compound, symmetry, method, result
In4ScY3, P4/mmm, r²SCAN, unscreened Drude plasma frequency ħω_p 3.36 eV; smallest principal Drude plasma energy ħω_p 2.77 eV; position of the lowest plasmon resonance 12.54 eV; Q_LSP (−ε′/ε″) at 633 nm 0.11; percentage of solar radiation absorbed by an opaque slab 40 %; visible transmittance T_vis at a film thickness of 10 nm 20 %
CuGa6Y, P4/mmm, r²SCAN, unscreened Drude plasma frequency ħω_p 4.67 eV; smallest principal Drude plasma energy ħω_p 3.49 eV; position of the lowest plasmon resonance 14.15 eV; Q_LSP (−ε′/ε″) at 633 nm 0.10; percentage of solar radiation absorbed by an opaque slab 32 %; visible transmittance T_vis at a film thickness of 10 nm 15 %
As2Pd7Sb, I4/mmm, r²SCAN, unscreened Drude plasma frequency ħω_p 4.37 eV; smallest principal Drude plasma energy ħω_p 2.22 eV; position of the lowest plasmon resonance 16.21 eV; Q_LSP (−ε′/ε″) at 633 nm 0.41; percentage of solar radiation absorbed by an opaque slab 39 %; visible transmittance T_vis at a film thickness of 10 nm 34 %
ErO6ReSr2, Fm-3m, r²SCAN, "unscreened Drude plasma frequency ħω_p 2.03 eV; position of the lowest plasmon resonance 1.05 eV; transparency bandwidth above the plasmon resonance 2.65 eV; percentage of solar radiation absorbed by an opaque slab 81 %; visible transmittance T_vis at a film thickness of 10 nm 97 %; mean ε2 over 800–2500 nm (interband only, no Drude term) 0.18"
HfPtZn11, C2/m, r²SCAN, unscreened Drude plasma frequency ħω_p 5.05 eV; smallest principal Drude plasma energy ħω_p 4.46 eV; position of the lowest plasmon resonance 13.21 eV; Q_LSP (−ε′/ε″) at 633 nm 0.25; percentage of solar radiation absorbed by an opaque slab 35 %; visible transmittance T_vis at a film thickness of 10 nm 23 %
Ag5Au2Zn4, C2/m, r²SCAN, unscreened Drude plasma frequency ħω_p 7.71 eV; smallest principal Drude plasma energy ħω_p 7.03 eV; Q_LSP (−ε′/ε″) at 633 nm 2.8; percentage of solar radiation absorbed by an opaque slab 17 %; visible transmittance T_vis at a film thickness of 10 nm 38 %; hyperbolic bandwidth 0.00 eV
BiPSn, C2/m, r2SCAN+rVV10, unscreened Drude plasma frequency ħω_p 6.18 eV; smallest principal Drude plasma energy ħω_p 4.55 eV; position of the lowest plasmon resonance 15.13 eV; Q_LSP (−ε′/ε″) at 633 nm 0.64; percentage of solar radiation absorbed by an opaque slab 29 %; visible transmittance T_vis at a film thickness of 10 nm 19 %
Mn3Nb2Sc, P4/mmm, r²SCAN, unscreened Drude plasma frequency ħω_p 3.84 eV; smallest principal Drude plasma energy ħω_p 2.38 eV; position of the lowest plasmon resonance 13.79 eV; percentage of solar radiation absorbed by an opaque slab 45 %; visible transmittance T_vis at a film thickness of 10 nm 27 %; hyperbolic bandwidth 0.00 eV
Sr2IrZn2, C2/m, r²SCAN, unscreened Drude plasma frequency ħω_p 3.23 eV; smallest principal Drude plasma energy ħω_p 2.94 eV; position of the lowest plasmon resonance 6.31 eV; Q_LSP (−ε′/ε″) at 633 nm 0.06; percentage of solar radiation absorbed by an opaque slab 46 %; visible transmittance T_vis at a film thickness of 10 nm 34 %
Br4CsTl2, Cmcm, r2SCAN+rVV10, unscreened Drude plasma frequency ħω_p 1.79 eV; smallest principal Drude plasma energy ħω_p 0.27 eV; position of the lowest plasmon resonance 17.27 eV; threshold photon energy ħω_ib for interband absorption 0.56 eV; percentage of solar radiation absorbed by an opaque slab 82 %; visible transmittance T_vis at a film thickness of 10 nm 77 %
NaAlSi, P4/nmm, r²SCAN, unscreened Drude plasma frequency ħω_p 1.65 eV; smallest principal Drude plasma energy ħω_p 0.26 eV; position of the lowest plasmon resonance 13.72 eV; percentage of solar radiation absorbed by an opaque slab 61 %; visible transmittance T_vis at a film thickness of 10 nm 37 %; hyperbolic bandwidth 0.13 eV
FeNb, Pm-3m, r²SCAN, "unscreened Drude plasma frequency ħω_p 5.87 eV; position of the lowest plasmon resonance 20.35 eV; percentage of solar radiation absorbed by an opaque slab 39 %; visible transmittance T_vis at a film thickness of 10 nm 21 %; mean ε2 over 800–2500 nm (interband only, no Drude term) 36"
Ni2CuB2, P4/mbm, r²SCAN, unscreened Drude plasma frequency ħω_p 4.89 eV; smallest principal Drude plasma energy ħω_p 4.22 eV; position of the lowest plasmon resonance 15.34 eV; percentage of solar radiation absorbed by an opaque slab 43 %; visible transmittance T_vis at a film thickness of 10 nm 29 %; hyperbolic bandwidth 0.00 eV
BGe2Zr6, P-62m, r²SCAN, unscreened Drude plasma frequency ħω_p 2.82 eV; smallest principal Drude plasma energy ħω_p 2.01 eV; position of the lowest plasmon resonance 17.44 eV; Q_LSP (−ε′/ε″) at 633 nm 0.14; percentage of solar radiation absorbed by an opaque slab 47 %; visible transmittance T_vis at a film thickness of 10 nm 27 %
Ag9Sr2Zn6, P6/mmm, r²SCAN, unscreened Drude plasma frequency ħω_p 5.32 eV; smallest principal Drude plasma energy ħω_p 4.22 eV; position of the lowest plasmon resonance 8.79 eV; Q_LSP (−ε′/ε″) at 633 nm 1.3; percentage of solar radiation absorbed by an opaque slab 24 %; visible transmittance T_vis at a film thickness of 10 nm 40 %
Ge2Ru2Th, I4/mmm, r²SCAN, unscreened Drude plasma frequency ħω_p 4.32 eV; smallest principal Drude plasma energy ħω_p 3.33 eV; position of the lowest plasmon resonance 16.37 eV; percentage of solar radiation absorbed by an opaque slab 51 %; visible transmittance T_vis at a film thickness of 10 nm 27 %; hyperbolic bandwidth 0.00 eV
As2C2MnTi3, P3m1, r²SCAN, unscreened Drude plasma frequency ħω_p 3.03 eV; smallest principal Drude plasma energy ħω_p 2.94 eV; position of the lowest plasmon resonance 20.98 eV; percentage of solar radiation absorbed by an opaque slab 47 %; visible transmittance T_vis at a film thickness of 10 nm 26 %; hyperbolic bandwidth 0.00 eV
Ni2Pt, Immm, r²SCAN, unscreened Drude plasma frequency ħω_p 6.72 eV; smallest principal Drude plasma energy ħω_p 6.56 eV; Q_LSP (−ε′/ε″) at 633 nm 0.68; percentage of solar radiation absorbed by an opaque slab 27 %; visible transmittance T_vis at a film thickness of 10 nm 18 %; hyperbolic bandwidth 0.00 eV
Al2Ru3Zr, P4/mmm, r²SCAN, unscreened Drude plasma frequency ħω_p 5.82 eV; smallest principal Drude plasma energy ħω_p 5.64 eV; position of the lowest plasmon resonance 21.41 eV; percentage of solar radiation absorbed by an opaque slab 45 %; visible transmittance T_vis at a film thickness of 10 nm 32 %; hyperbolic bandwidth 0.00 eV
La6YAl, P4/mmm, r²SCAN, unscreened Drude plasma frequency ħω_p 3.30 eV; position of the lowest plasmon resonance 9.84 eV; Q_LSP (−ε′/ε″) at 633 nm 0.65; percentage of solar radiation absorbed by an opaque slab 29 %; visible transmittance T_vis at a film thickness of 10 nm 21 %; hyperbolic bandwidth 0.00 eV
BaCuMgSn2, I-4m2, r²SCAN, unscreened Drude plasma frequency ħω_p 3.91 eV; smallest principal Drude plasma energy ħω_p 3.28 eV; position of the lowest plasmon resonance 11.70 eV; percentage of solar radiation absorbed by an opaque slab 51 %; visible transmittance T_vis at a film thickness of 10 nm 26 %; hyperbolic bandwidth 0.00 eV
Ag3Al4GaLa2, P-4m2, r²SCAN, unscreened Drude plasma frequency ħω_p 4.64 eV; smallest principal Drude plasma energy ħω_p 3.65 eV; position of the lowest plasmon resonance 12.49 eV; Q_LSP (−ε′/ε″) at 633 nm 0.09; percentage of solar radiation absorbed by an opaque slab 41 %; visible transmittance T_vis at a film thickness of 10 nm 25 %
B4Ni4Zr, P42/nmc, r²SCAN, unscreened Drude plasma frequency ħω_p 4.02 eV; smallest principal Drude plasma energy ħω_p 3.58 eV; position of the lowest plasmon resonance 20.74 eV; Q_LSP (−ε′/ε″) at 633 nm 0.03; percentage of solar radiation absorbed by an opaque slab 44 %; visible transmittance T_vis at a film thickness of 10 nm 27 %
Ag2Y, I4/mmm, r²SCAN, unscreened Drude plasma frequency ħω_p 4.56 eV; smallest principal Drude plasma energy ħω_p 4.26 eV; position of the lowest plasmon resonance 10.64 eV; percentage of solar radiation absorbed by an opaque slab 48 %; visible transmittance T_vis at a film thickness of 10 nm 25 %; hyperbolic bandwidth 0.00 eV
RuZnSi4, I4/mcm, r²SCAN, unscreened Drude plasma frequency ħω_p 2.10 eV; smallest principal Drude plasma energy ħω_p 1.48 eV; position of the lowest plasmon resonance 19.81 eV; percentage of solar radiation absorbed by an opaque slab 48 %; visible transmittance T_vis at a film thickness of 10 nm 14 %; hyperbolic bandwidth 0.00 eV
NbTa2V, P4/mmm, r²SCAN, unscreened Drude plasma frequency ħω_p 5.39 eV; smallest principal Drude plasma energy ħω_p 4.75 eV; position of the lowest plasmon resonance 14.20 eV; Q_LSP (−ε′/ε″) at 633 nm 0.12; percentage of solar radiation absorbed by an opaque slab 35 %; visible transmittance T_vis at a film thickness of 10 nm 24 %
Cu2MgY2, P4/mbm, r²SCAN, unscreened Drude plasma frequency ħω_p 3.97 eV; position of the lowest plasmon resonance 12.62 eV; Q_LSP (−ε′/ε″) at 633 nm 0.38; percentage of solar radiation absorbed by an opaque slab 35 %; visible transmittance T_vis at a film thickness of 10 nm 36 %; hyperbolic bandwidth 0.00 eV
GdRu2Si2, I4/mmm, r²SCAN, unscreened Drude plasma frequency ħω_p 4.68 eV; smallest principal Drude plasma energy ħω_p 4.12 eV; position of the lowest plasmon resonance 18.07 eV; percentage of solar radiation absorbed by an opaque slab 49 %; visible transmittance T_vis at a film thickness of 10 nm 28 %; hyperbolic bandwidth 0.00 eV
Sr4BiP2, I-42d, r2SCAN+rVV10, "unscreened Drude plasma frequency ħω_p 1.65 eV; position of the lowest plasmon resonance 12.69 eV; percentage of solar radiation absorbed by an opaque slab 72 %; visible transmittance T_vis at a film thickness of 10 nm 78 %; hyperbolic bandwidth 0.00 eV; mean ε2 over 800–2500 nm (interband only, no Drude term) 7.0"
AlPd8Sn2, Immm, r²SCAN, unscreened Drude plasma frequency ħω_p 5.13 eV; smallest principal Drude plasma energy ħω_p 4.72 eV; Q_LSP (−ε′/ε″) at 633 nm 0.40; percentage of solar radiation absorbed by an opaque slab 35 %; visible transmittance T_vis at a film thickness of 10 nm 25 %; hyperbolic bandwidth 0.00 eV
Ca2La2Co, P4/mmm, r²SCAN, unscreened Drude plasma frequency ħω_p 2.85 eV; position of the lowest plasmon resonance 9.91 eV; Q_LSP (−ε′/ε″) at 633 nm 0.12; percentage of solar radiation absorbed by an opaque slab 40 %; visible transmittance T_vis at a film thickness of 10 nm 30 %; hyperbolic bandwidth 0.00 eV
La3ThN4, Cmmm, r²SCAN, unscreened Drude plasma frequency ħω_p 3.90 eV; smallest principal Drude plasma energy ħω_p 3.81 eV; position of the lowest plasmon resonance 1.40 eV; transparency bandwidth above the plasmon resonance 0.44 eV; percentage of solar radiation absorbed by an opaque slab 64 %; visible transmittance T_vis at a film thickness of 10 nm 72 %